Task: estimate the r2SCAN result for Sc2TiMnRh2 (P-3m1).
Answer: site magnetic moment (max.) 3.60 Bohr magnetons, saturation magnetisation μ_0M_s 0.32 T, absolute spin polarisation at the Fermi level 30 % and energetic preference for ferromagnetism over the lowest-lying alternative ordering 106 meV per magnetic atom

Q: What does PBEsol give for CrPt (P4/mmm)?
A: The site magnetic moment (max.) is 2.20 Bohr magnetons, the saturation magnetisation μ_0M_s is 0.00 T, the absolute spin polarisation at the Fermi level is 0.00 % and the energetic preference for ferromagnetism over the lowest-lying alternative ordering is -221 meV per magnetic atom.
Experimentally, CrPt (CuAu (L1_0) type, P4/mmm) has an ordered moment of 2.24 μB (for Cr, 298 K, neutron diffraction).

Q: What does r2SCAN give for HfMnNiZn2Ge4 (P3m1) (remark: the magnetic order is undecided)?
A: The site magnetic moment (max.) is 3.91 Bohr magnetons and the absolute spin polarisation at the Fermi level is 14 %.

Q: What does r2SCAN give for Fe5GeSi4 (R-3m)?
A: The site magnetic moment (max.) is 1.36 Bohr magnetons, the saturation magnetisation μ_0M_s is 0.00 T, the absolute spin polarisation at the Fermi level is 0.00 % and the energetic preference for ferromagnetism over the lowest-lying alternative ordering is -24 meV per magnetic atom.

Task: estimate the r2SCAN result for Mn2Si (P4/nmm).
Answer: site magnetic moment (max.) 3.63 Bohr magnetons, saturation magnetisation μ_0M_s 0.00 T, absolute spin polarisation at the Fermi level 0.00 % and energetic preference for ferromagnetism over the lowest-lying alternative ordering -16.4 meV per magnetic atom

Q: What does r2SCAN give for Zr5Co3C (P4/mmm) (remark: the magnetic order is undecided)?
A: The site magnetic moment (max.) is 1.56 Bohr magnetons, the saturation magnetisation μ_0M_s is 0.00 T, the absolute spin polarisation at the Fermi level is 0.00 % and the energetic preference for ferromagnetism over the lowest-lying alternative ordering is -1 meV per magnetic atom.

Q: What does r2SCAN give for Ti2MoCr (C2/m)?
A: The site magnetic moment (max.) is 2.87 Bohr magnetons, the saturation magnetisation μ_0M_s is 0.00 T and the absolute spin polarisation at the Fermi level is 0.00 %.

Q: What does HSE06 give for V4O5 (I4/m)?
A: The site magnetic moment (max.) is 1.78 Bohr magnetons, the saturation magnetisation μ_0M_s is 0.00 T and the energetic preference for ferromagnetism over the lowest-lying alternative ordering is -259 meV per magnetic atom.

Task: estimate the r²SCAN+U result for TiNb2O4 (Cm).
Answer: site magnetic moment (max.) 0.73 Bohr magnetons, saturation magnetisation μ_0M_s 0.02 T, absolute spin polarisation at the Fermi level 5 % and energetic preference for ferromagnetism over the lowest-lying alternative ordering -15 meV per magnetic atom

Task: estimate the r2SCAN result for Pd2HfO5 (P2/m) (remark: the magnetic order is undecided).
Answer: site magnetic moment (max.) 0.28 Bohr magnetons, saturation magnetisation μ_0M_s 0.02 T, absolute spin polarisation at the Fermi level 41 % and energetic preference for ferromagnetism over the lowest-lying alternative ordering 0.0 meV per magnetic atom

Task: estimate the r2SCAN result for CoAgSnGe2 (P1).
Answer: site magnetic moment (max.) 1.06 Bohr magnetons, saturation magnetisation μ_0M_s 0.00 T, absolute spin polarisation at the Fermi level 3 % and energetic preference for ferromagnetism over the lowest-lying alternative ordering -25 meV per magnetic atom

Q: What does r2SCAN give for MnInO(AsO4) (C2/c)?
A: The site magnetic moment (max.) is 4.21 Bohr magnetons, the saturation magnetisation μ_0M_s is 0.00 T and the energetic preference for ferromagnetism over the lowest-lying alternative ordering is -19 meV per magnetic atom.

Task: estimate the r²SCAN+U result for Mo2O3 (R-3c).
Answer: site magnetic moment (max.) 1.71 Bohr magnetons, saturation magnetisation μ_0M_s 0.00 T and energetic preference for ferromagnetism over the lowest-lying alternative ordering -309 meV per magnetic atom

Task: estimate the r2SCAN result for Nb4Mn3Ge (I4/mmm).
Answer: site magnetic moment (max.) 3.53 Bohr magnetons, saturation magnetisation μ_0M_s 0.00 T and absolute spin polarisation at the Fermi level 0.00 %

Task: estimate the r²SCAN+U+rVV10 result for BiTi2O5 (P-1) (remark: the magnetic order is undecided).
Answer: site magnetic moment (max.) 0.15 Bohr magnetons, saturation magnetisation μ_0M_s 0.00 T, absolute spin polarisation at the Fermi level 0.00 % and energetic preference for ferromagnetism over the lowest-lying alternative ordering -1 meV per magnetic atom

Q: What does r2SCAN give for MnGaSi (I4/mmm)?
A: The site magnetic moment (max.) is 2.44 Bohr magnetons, the saturation magnetisation μ_0M_s is 0.62 T, the absolute spin polarisation at the Fermi level is 45 % and the energetic preference for ferromagnetism over the lowest-lying alternative ordering is 26 meV per magnetic atom.